First-principles data

[Y(C2H3O2)(OH)(H2O)5]⁺ cation in water, distorted dodecahedral, singlet, ligand bound by 2 carboxyl O; ligand, in any protonation state: acetate by ωB97M-V/SMD//B3LYP-D4 with no outer waters => energy of the highest occupied molecular orbital -10.342 eV, E(LUMO) (may correspond to a diffuse state) 0.439 eV, solvation free energy (continuum model) -385.0 kJ mol⁻¹, electric dipole moment μ (centre-of-mass origin) 6.62 D
a-GaZnO (Ga:Zn = 1:5), O atom (bonded to 4 Zn at 1.94 to 2.03 Å), pristine structure from quench run 4 by HSE06 on r2SCAN geometries (remark: such values missed their lab check; a learned potential made the glass) => C_Q(¹⁷O) -2.58 MHz
amorphous In-Ga-Zn oxide (In:Ga:Zn = 2:3:1), O atom (bonded to 1 In, 2 Ga and 1 Zn at 1.98 to 2.45 Å), defect-free, quenched sample 6 by DFT (r2SCAN) (remark: such values missed their lab check; a learned potential made the glass) => C_Q(¹⁷O) -1.49 MHz, asymmetry parameter of the nuclear quadrupole interaction 0.61
Si substituting for Mo at the coincidence interface of tetragonal MoSi2(110) with TiN(001), substituting on the most compressed Mo site, one antisite atom per 1.06 nm², matched at 6:12 surface cells, rotated by 1.7°, TiN strained by 2.7% and -3.8% by DFT (r2SCAN) (remark: not checked against measurements; an idealized interface, with no sites tried inside the TiN) => energy change on moving the solute from a substitutional site in bulk MoSi2 to the segregation site -1.06 eV
a-InZnO (In:Zn = 5:1), O atom (bonded to 4 In; 3.07 Å from the defect) at interstitial H (charge -1; as H on metal; nearest metals In at 1.9 Å, In at 1.9 Å, In at 3.1 Å, In at 3.3 Å and Zn at 3.4 Å) by LAK on r2SCAN geometries (remark: such values missed their lab check; a learned potential made the glass; usually not the lowest form at this charge) => C_Q(¹⁷O) 1.85 MHz
O/TiN(100) at a coverage of 11.2 atoms/nm² on the initially bare surface, recoil ejection of Ti from the surface, 0 K, 0.71 nm² cell, Ti kicked outward along the normal, 1 Ti-N and 4 Ti-O bonds to the surface, 0.42 Å below the topmost atom by r2SCAN+rVV10 on r2SCAN geometries (remark: not checked against measurements; the free atom's calculated spin isn't the real one's) => rigid dissociation energy for loss of neutral Ti (no atoms relaxed) 18.81 eV
monoclinic ZrO2 in P21/c, Ru on Zr's site, charge +1, spin 3/2, about C1 symmetry, nucleus: Ru with 6 O at 1.87 to 2.06 Å, part of the defect and with the most spin by hybrid DFT (HSE06) (remark: not checked against measurements) => ¹⁰¹Ru quadrupole coupling constant C_Q 59.2 MHz, nuclear quadrupole coupling asymmetry η 0.14
one fluorine atom introduced into the amorphous Ti47N33O20 structure, in one cell, at the highest saddle of the easiest endless path, with nearby atoms Ti 2.01, Ti 2.16, O 2.28, Ti 2.42, Ti 2.47 Å away, without zero-point energy by DFT (r2SCAN) (remark: not checked against measurements; the glass itself settled at a saddle, which makes this unsure; a cell of the glass isn't fully settled; the settled glass's own saddles weren't calculated, which makes the barrier unsure; a most stable site has a host atom moved to another place, and a lower one may have been missed; for H in metallic glasses such barriers are mostly above the measured ones; a learned potential made the glass) => activation energy of the diffusion coefficient 2.58 eV
a-InGaO (In:Ga = 1:5), O atom (bonded to 1 In and 2 Ga; 3.34 Å from the defect) at interstitial H (charge +1; as a hydroxyl; nearest metals Ga at 2.4 Å, Ga at 2.6 Å, Ga at 2.9 Å, Ga at 2.9 Å and In at 3.1 Å) by DFT (r2SCAN) (remark: not checked against measurements; a learned potential made the glass; includes a lasting rearrangement of the glass; without the cell's charged background, about 0.2 eV higher per unit of positive charge; with the core hole its sign may differ) => O 1s XPS binding energy shift (initial-state approximation) referenced to the mean of all O sites in the defect-free film -0.02 eV, initial-state O 1s core-level shift (CLS) from the same atom's binding energy in the pristine structure -0.21 eV
Al/Ir-terminated IrAl(110) with one outermost Al atom replaced by Sc by rev-vdW-DF2 => Δz of Sc from the topmost clean-surface atoms (positive outward) 0.21 Å, deviation of the scandium atom from the regular lattice position 0.21 Å, r(Sc–nearest Ir) 2.72 Å, r(Sc–nearest Al) 2.99 Å, Bader effective charge of Sc 1.50 e, greatest distance moved by a host atom 0.09 Å
α-cristobalite SiO2(101) with 4.9 OCH3 per nm², C atom (in CH3; bonded to 3 H, and to C of the surface) of reacted GaMe3 (split into C2H6Ga (on O) and C2H6 (with CH3 from the slab, with no bond to the surface)), coverage 0.61 per nm² by PBEsol ΔSCF on r2SCAN+rVV10 geometries (remark: its lab check passed, but had no case like this; other products may be lower) => C 1s binding energy (referenced to the vacuum level of the adsorbate-free surface, calibrated to one measured line) 289.35 eV
4H-SiC slab with SiO2-covered polar surfaces, Si atom (bonded to 3 C at 2.13 to 2.18 Å and 3 Si at 2.49 to 2.56 Å; 1.2 Å from the defect's centre; 3.4 Å into the 4H-SiC from the interface at the Si face (0001) of 4H-SiC) at a C vacancy (charge -2; 3.8 Å into the 4H-SiC from the interface at the Si face (0001) of 4H-SiC) in a stack by r2SCAN ΔSCF on HSE06 geometries (remark: atoms' shifts narrowly missed their lab check; one small model of the interface; the frozen core made Si's shifts 12% too large in test molecules) => change in the same atom's Si 2p binding energy on introducing the defect -1.45 eV
splitting of adsorbed SiI2 into adsorbed SiI and one iodine adatom on the silicon-terminated (210) face of HfSi (axis lengths b < c < a) by rev-vdW-DF2 => I–Si distance in the transition state, breaking bond 3.33 Å, magnitude of the imaginary vibrational wavenumber at the saddle point, slab kept rigid 97 cm-1, q_Bader(ads) at the TS -0.78 e, ZPE correction to the forward barrier -0.01 eV
hexagonal Ti3SiC2 in P63/mmc, K at the Ti position, energetically preferred site among the inequivalent ones by DFT (r2SCAN) (remark: not checked against measurements) => heat of solution of potassium (references: bulk K and bulk Ti) 5.98 eV
the aqueous cleavage of the Si-Ge bond of Si(OH)2F-GeH3 (a cluster model of SiGe) by HF2⁻, 3 further explicit waters, etchant at 1 mol/L, associative path by PBE0-D3(BJ)/SMD//B3LYP-D4 (remark: this method missed its lab check; ωB97M-V's barriers for Ge and SiGe are far above those from measured etch rates) => ΔG‡ at 25 °C (maximum rise in G from the reactants or any prior minimum) 46.0 kJ mol⁻¹, common logarithm of the transition-state theory (TST) rate per bond per second in 1 molar etchant at 25 °C 4.7
an O vacancy near the interface of amorphous ZrO2 on amorphous Al2O3, 0.0 Å into the amorphous Al2O3 from interface 1, at a site bonded to 2 Al + 1 Zr by HISS (remark: one site in one model; shallow levels aren't counted; a lower structure may be missing) => q(E_F = E_VBM), a-ZrO2 2 e, stable charge q with the Fermi energy at the amorphous ZrO2 conduction-band edge 0.00 e
one Y atom on free-standing monolayer 1H-MoSe2 with O in place of one Se of the upper face, where it lands from below by r2SCAN+rVV10 (remark: this method missed its lab check) => atom height above the monolayer mid-plane -3.48 Å
gas-phase ion-pair formation e⁻ + SnH(NMe2) → SnH⁻ + NMe2⁺ (rearranged) + e⁻ by CCSD(T)//ωB97X-D3(BJ) (remark: not checked against measurements) => thermodynamic energy threshold E_thr at 0 K 7.35 eV
HfZrO4 in P21, Re at the Zr position, alloy with an ordered atomic arrangement by DD-RSH-CAM (remark: a further charge may be stable) => highest stable defect charge state 3 e, lowest thermodynamically stable charge state -5 e
cubic Si in Fd-3m, Ar on an interstitial site at the Shockley partial with a 90° angle between Burgers vector and dislocation line, Burgers vector 1/6⟨112⟩, line along ⟨110⟩, glide plane (111), core structure: glide set, with the single-period reconstruction, one defect per 15.4 Å of line by HSE06 on r2SCAN geometries (remark: the same calculation in r2SCAN missed its lab check; the clean core has a lower form, which was corrected for) => E_b to the dislocation (q = 0, E_b > 0 attractive) 2.94 eV
uncharged aqueous species [Fe(C5H7O2)(OH)(H2O)2], distorted trigonal bipyramidal, quintet, ligand bound by 2 carbonyl O; ligand, in any protonation state: acetylacetonate by B3LYP-D4/C-PCM with no outer waters => shortest bond length from Fe to the ligand's carbonyl O 2.022 Å, longest bond length from Fe to the ligand's carbonyl O 2.084 Å, Fe–O_OH distance 1.932 Å, shortest iron–water bond length 2.169 Å, max. iron–water bond length r(Fe–O_w) 2.287 Å
a-InZnO (In:Zn = 2:1), In atom (bonded to 5 O; 4.00 Å from the defect) at an O vacancy (charge 0; the missing O was bonded to 3 In and 1 Zn; nearest metals Zn at 1.8 Å, In at 1.8 Å, In at 2.5 Å, In at 2.7 Å and Zn at 3.8 Å) by LAK on r2SCAN geometries (remark: such values missed their lab check, which had only other elements; a learned potential made the glass) => indium-115 quadrupolar coupling C_Q 374 MHz
bare GaP (110) surface, reaction InCH3(g) → InCH3* (adsorption of a growth species), A_cell = 1.25 nm² by r2SCAN+rVV10 (remark: not checked against measurements) => energy of adsorption (negative = bound) -2.08 eV
amorphous InGaZnO4 with 6.9 OH per nm², C atom (bonded to 3 H and N; C-N 1.48 Å; one of 2 alike) of intact adsorbed Hf(NEtMe)4, coverage 0.43 per nm² by r2SCAN on r2SCAN+rVV10 geometries (remark: one small patch, and a learned potential made the glass; the surface is metastable, as it has a lower form; at best metastable, as a reacted form is lower) => C Bader charge (ground state) 0.29 e, Q_Bader of C (final state, incl. core-hole charge) -0.81 e, screening electrons gained by the adsorbate with the core hole (Bader count, which overstates charge transfer) 0.14, spread of the C 1s initial-state shifts across like atoms (highest minus lowest) 0.05 eV